Calculated properties

Within r²SCAN ΔSCF on r²SCAN+rVV10 geometries, a C atom (in C9H17N2Zr; bonded to H, 2 C and Zr; one of 5 alike) of reacted ZrCp(NMe2)3 (split into C9H17N2Zr (on Mo and O) and C2H6N (on Mo)) on Mo(110) with one threefold-site O atom per two top-layer Mo atoms (2×1 periodicity) (coverage 0.89 × 10¹⁴ cm⁻²) (remark: its lab check passed, but had no case like this; other products may be lower) is found to have a core-level C 1s binding energy (from the Fermi level, calibrated to one measured line) of 284.90 eV.
A C atom (in C12H27HfO3; bonded to 3 H and C; one of 9 alike) of the adsorbed product of the step N-H* + Hf(OtBu)4 → N-Hf(OtBu)3* + tBuOH on β-Si3N4(0001) with 6.0 NH2 and 6.0 NH per nm² (coverage 0.67 per nm²) was studied in PBEsol ΔSCF on r²SCAN+rVV10 geometries (remark: its lab check passed, but had no case like this; the product may have lower forms), where its core-level C 1s binding energy (from the vacuum level of the adsorbate-free surface, calibrated to one measured line) equals 288.96 eV.
A C atom (in C9H17HfN2O3; bonded to H and 2 C; C-C 1.34 to 1.48 Å) of the adsorbed product of the step O-Hf(C5H5)(NMe2)2* + O3 → O-Hf(NMe2)2(C5H5O3)* (earlier: HfCp(NMe2)3 binds at O-H and loses NMe2 as HNMe2) on α-cristobalite SiO2(101) surface with 4.9 single silanol groups per nm² (coverage 0.61 × 10¹⁴ cm⁻²) was studied in r²SCAN ΔSCF on r²SCAN+rVV10 geometries (remark: its lab check passed, but had no case like this; the product may have lower forms), where its core-level C 1s binding energy (from the vacuum level of the adsorbate-free surface, calibrated to one measured line) equals 290.03 eV.
Within PBEsol ΔSCF on r²SCAN+rVV10 geometries, a C atom (in C8H8O2Ru; bonded to 2 H and 2 C; one of 2 alike) of reacted tricarbonyl(1,3-cyclohexadiene)ruthenium (split into C8H8O2Ru (on W) and CO (on W)) on clean W(110) surface (coverage 0.88 × 10¹⁴ cm⁻²) (remark: its lab check passed, but had no case like this; other products may be lower; a charge-transfer final state, so the main line may lie higher) is found to have a core-level C 1s binding energy (from the Fermi level, calibrated to one measured line) of 284.57 eV.
An added C atom (bonded to 1 H at 1.09 Å and 3 O at 1.39 to 1.42 Å; 0.6 Å into the amorphous InGaZnO4 from the interface) at C on O's site with added H (charge +4; spin moment 1 μB; 0.4 Å into the amorphous InGaZnO4 from the interface) in a stack of amorphous Al2O3 on amorphous InGaZnO4 was studied in PBEsol ΔSCF on HSE06 geometries (remark: atoms' shifts narrowly missed their lab check; one small model of the interface; the mean of any spin-split line; includes a wider rearrangement of the stack; atoms move off their sites; a lower structure may be missing), where its core-level C 1s binding energy (from the valence band maximum of amorphous InGaZnO4, calibrated to one measured line) equals 287.90 eV.
A C atom (bonded to 3 H and Al) of intact adsorbed AlMe2Cl on pristine (010) facet of Pnma NiSi (smallest lattice constant b) (coverage 0.89 × 10¹⁴ cm⁻²) was studied in PBEsol ΔSCF on r²SCAN+rVV10 geometries (remark: its lab check passed, but had no case like this; the thin slab distorts; the surface is metastable, as it has a lower form; at best metastable, as a reacted form is lower), where its core-level C 1s binding energy (from the Fermi level, calibrated to one measured line) equals 283.65 eV.
A C atom (bonded to 3 H and C) of intact adsorbed EtOH on clean Ir(111) surface (coverage 0.98 × 10¹⁴ cm⁻²) was studied in PBEsol ΔSCF on r²SCAN+rVV10 geometries, where its core-level C 1s binding energy (from the Fermi level, calibrated to one measured line) equals 284.28 eV.
A C atom (in C3H9Si; bonded to 3 H and Si; one of 3 alike) of the adsorbed product of the step O-H* + SiMe3(NMe2) → O-SiMe3* + HNMe2 on hydroxylated h-La2O3(0001) with 10.0 OH nm⁻² (coverage 0.83 × 10¹⁴ cm⁻²) was studied in r²SCAN ΔSCF on r²SCAN+rVV10 geometries (remark: its lab check passed, but had no case like this; one of several forms of this termination; the surface is metastable, as it has a lower form; the product may have lower forms; a little less sure, as it converged slowly), where its core-level C 1s binding energy (from the vacuum level of the adsorbate-free surface, calibrated to one measured line) equals 288.19 eV.
A C atom (in C5H7O2; bonded to H and 2 C) of reacted acetylacetone (enol) (split into C5H7O2 (on Hf) and H (on O)) on hydroxylated monoclinic HfO2(-111), with 2.3 terminal OH and 2.3 bridging OH per nm² (coverage 0.76 per nm²) was studied in PBEsol ΔSCF on r²SCAN+rVV10 geometries (remark: its lab check passed, but had no case like this; other products may be lower), where its core-level C 1s binding energy (from the vacuum level of the adsorbate-free surface, calibrated to one measured line) equals 289.58 eV.
A C atom (in C5H16NSi, which has no bond to the surface; bonded to 3 H and N; one of 2 alike) of reacted SiMe3(NMe2) (turned into C5H16NSi (with H from the slab, with no bond to the surface)) on hydroxylated anatase TiO2(001) surface (4.7 terminal OH/nm²) (coverage 0.78 × 10¹⁴ cm⁻²) was studied in HSE06 ΔSCF on r²SCAN+rVV10 geometries (remark: its lab check passed, but had no case like this; the real surface's full reconstruction is left out; other products may be lower), where its core-level C 1s binding energy (from the vacuum level of the adsorbate-free surface, calibrated to one measured line) equals 292.19 eV.
A C atom (in C6H15InN; bonded to 3 H and In) of reacted (3-dimethylaminopropyl)dimethylindium (split into C6H15InN (on O) and CH3 (on In)) on bare a-InGaZnO4 (coverage 0.86 × 10¹⁴ cm⁻²) was studied in PBEsol ΔSCF on r²SCAN+rVV10 geometries (remark: its lab check passed, but had no case like this; one small patch, and a learned potential made the glass; other products may be lower), where its core-level C 1s binding energy (from the vacuum level of the adsorbate-free surface, calibrated to one measured line) equals 289.62 eV.
A C atom (bonded to 3 H and O) of gaseous methoxo(methyl)bis(methylcyclopentadienyl)zirconium (Zr(MeCp)2Me(OMe)) (isolated-molecule calculation) was studied in RPBE ΔSCF on r²SCAN+rVV10 geometries (remark: its lab check passed, but lacked some of these elements), where its core-level C 1s binding energy (from the vacuum level, calibrated to one measured line) equals 291.59 eV and its core-level C 1s binding-energy shift (relative to C bonded to 4 H in gaseous CH4) equals 0.74 eV.
A C atom (bonded to 2 H and 2 C) of gaseous cyclopentadiene (CpH) (isolated molecule) was studied in RPBE ΔSCF on r²SCAN+rVV10 geometries, where its core-level C 1s binding energy (from the vacuum level, calibrated to one measured line) equals 290.90 eV and its core-level C 1s binding-energy shift (relative to C bonded to 4 H in gaseous CH4) equals 0.06 eV.
Within RPBE ΔSCF on r²SCAN+rVV10 geometries, a C atom (bonded to 2 H and 2 C; C-C 1.50 to 1.53 Å; one of 2 alike) of gaseous cyclohexene (isolated-molecule calculation) is found to have a core-level C 1s binding energy (from the vacuum level, calibrated to one measured line) of 290.46 eV and a core-level C 1s binding-energy shift (relative to C bonded to 4 H in gaseous CH4) of -0.38 eV.
A C atom (bonded to 2 H, O and C) of intact adsorbed EtOH on hydroxylated wurtzite ZnO(0001) (5.6 bridging OH/nm²) (coverage 0.92 × 10¹⁴ cm⁻²) was studied in r²SCAN ΔSCF on r²SCAN+rVV10 geometries (remark: the slab has an unscreened polarization field; the slab's own field lowers the top's lines by roughly 0.2 eV against the substrate's; at best metastable, as a reacted form is lower; a bond of the surface opens), where its core-level C 1s binding energy (from the vacuum level of the adsorbate-free surface, calibrated to one measured line) equals 290.07 eV.
Within r²SCAN ΔSCF on r²SCAN+rVV10 geometries, a C atom (bonded to 3 H and B; C-B 1.62 Å; one of 2 alike) of intact adsorbed BMe3 on amorphous Al2O3 surface at a coverage of 7.2 OH per nm² (coverage 0.90 × 10¹⁴ cm⁻²) (remark: its lab check passed, but had no case like this; one small patch, and a learned potential made the glass; the surface is metastable, as it has a lower form) is found to have a core-level C 1s binding energy (from the vacuum level of the adsorbate-free surface, calibrated to one measured line) of 288.25 eV.
A C atom (in C2H5; bonded to 3 H and C) of reacted GaEt3 (split into C4H10Ga (on Al and Ni) and C2H5 (on Al and Ni)) on clean NiAl(110) slab (coverage 1.08 × 10¹⁴ cm⁻²) was studied in PBEsol ΔSCF on r²SCAN+rVV10 geometries (remark: its lab check passed, but had no case like this; other products may be lower), where its core-level C 1s binding energy (from the Fermi level, calibrated to one measured line) equals 284.65 eV.
Within RPBE ΔSCF on r²SCAN+rVV10 geometries, a C atom (bonded to H, O and 2 C) of intact adsorbed iPrOH on adsorbate-free CoSi2(111) cut to expose an intact Si-Co-Si sandwich layer (coverage 0.91 × 10¹⁴ cm⁻²) (remark: its lab check passed, but had no case like this) is found to have a core-level C 1s binding energy (from the Fermi level, calibrated to one measured line) of 286.79 eV.
Within RPBE ΔSCF on r²SCAN+rVV10 geometries, a surface C atom (bonded to 6 W; 1.4 Å below the surface's top heavy atom; one of 12 alike) of bare WC(0001), ending in W (remark: its lab check passed, but had no case like this; the slab is probably too thin, so it may be 0.4 eV off) is found to have a core-level C 1s binding energy (from the Fermi level, calibrated to one measured line) of 283.45 eV and a core-level C 1s binding-energy shift (relative to the substrate's own line) of 0.65 eV.
A C atom (in C4F5; bonded to F and 2 C, and to Ru of the surface; one of 2 alike) of reacted hexafluorobutadiene (split into F (on Ru) and C4F5 (on O and Ru)) on Ru(0001)-p(2×2)-O (θ = 1/4, hcp sites) (coverage 0.99 × 10¹⁴ cm⁻²) was studied in r²SCAN ΔSCF on r²SCAN+rVV10 geometries (remark: its lab check passed, but had no case like this; other products may be lower), where its core-level C 1s binding energy (from the Fermi level, calibrated to one measured line) equals 285.34 eV.
A C atom (bonded to O and Cr, and to 2 Ru and Al of the surface; one of 4 alike) of intact adsorbed Cr(CO)6 on clean RuAl(110) slab (coverage 1.00 × 10¹⁴ cm⁻²) was studied in RPBE ΔSCF on r²SCAN+rVV10 geometries (remark: its lab check passed, but had no case like this; at best metastable, as a reacted form is lower), where its core-level C 1s binding energy (from the Fermi level, calibrated to one measured line) equals 285.26 eV.
A C atom (bonded to H and 2 C; one of 5 alike) of intact adsorbed aniline on clean Al(111) surface (coverage 0.91 × 10¹⁴ cm⁻²) was studied in r²SCAN ΔSCF on r²SCAN+rVV10 geometries (remark: its lab check passed, but had no case like this), where its core-level C 1s binding energy (from the Fermi level, calibrated to one measured line) equals 284.83 eV.
Within r²SCAN ΔSCF on r²SCAN+rVV10 geometries, a C atom (in C4H12N, which has no bond to the surface; bonded to 2 H and 2 C; one of 2 alike) of reacted BuNH2 (turned into C4H12N (with H from the slab, with no bond to the surface)) on (111) face of TiN with a full O adlayer, one-third H-capped, occupying the positions of the missing next N layer (coverage 1.08 × 10¹⁴ cm⁻²) (remark: its lab check passed, but had no case like this; an idealized termination; other products may be lower; the hole is probably overscreened in this small cell; a charge-transfer final state, so the main line may lie higher) is found to have a core-level C 1s binding energy (from the Fermi level, calibrated to one measured line) of 286.64 eV.
Within HSE06 ΔSCF on r²SCAN+rVV10 geometries, a C atom (in C11H21O2; bonded to H, O and 2 C) of reacted 2,2,6,6-tetramethyl-3,5-heptanedione (enol) (turned into C11H21O2 (with H from the slab, on Si)) on H–Si(100)(2×1) with one Si–H bond per dimer atom (coverage 0.42 × 10¹⁴ cm⁻²) (remark: its lab check passed, but had no case like this; other products may be lower) is found to have a core-level C 1s binding energy (from the vacuum level of the adsorbate-free surface, calibrated to one measured line) of 290.86 eV.